Calculated properties

compound	symmetry	theory	result
Ag$_{2}$ScInS$_{4}$	P3m1, trigonal	r²SCAN+rVV10	crystallographic density D$_{x}$ 4.99 g/cm3; ΔE vs. competing phases 11 meV/atom; atomization energy per atom 4.17 eV/atom
Cr2Be3Ga	R-3m	DFT (r2SCAN)	crystallographic density D$_{x}$ 5.11 g/cm3; ΔE vs. competing phases 108 meV/atom; atomization energy per atom 3.65 eV/atom; DOS at the Fermi level 0.41 per eV per atom
rhombohedral Hf2LuNaO6	R3, rhombohedral	r²SCAN+rVV10	crystallographic density D$_{x}$ 8.55 g/cm3; ΔE vs. competing phases 40 meV/atom; atomization energy per atom 7.17 eV/atom
GdWRu$_{4}$Si$_{3}$	P4/nmm, tetragonal	DFT (r2SCAN)	crystallographic density D$_{x}$ 10.00 g/cm3; ΔE vs. competing phases 31 meV/atom; atomization energy per atom 6.33 eV/atom; DOS at the Fermi level 0.50 per eV per atom
Rb$_{2}$LiRhI$_{6}$	Fm$\bar{3}$m, cubic	DFT (r2SCAN)	crystallographic density D$_{x}$ 4.68 g/cm3; atomization energy per atom 2.64 eV/atom
BaPdSe	P6$_{3}$/mmc, hexagonal	DFT (PBE)	crystallographic density D$_{x}$ 6.83 g/cm3; atomization energy per atom 4.00 eV/atom; DOS at the Fermi level 0.02 per eV per atom
LiGaSi2O6	Aea2	DFT (r2SCAN)	crystallographic density D$_{x}$ 2.92 g/cm3; ΔE vs. competing phases 27 meV/atom; atomization energy per atom 5.78 eV/atom
V$_{5}$O$_{4}$(PO$_{4}$)$_{2}$	P$\bar{1}$, triclinic	r²SCAN+rVV10	crystallographic density D$_{x}$ 4.39 g/cm3; ΔE vs. competing phases 24 meV/atom; atomization energy per atom 6.07 eV/atom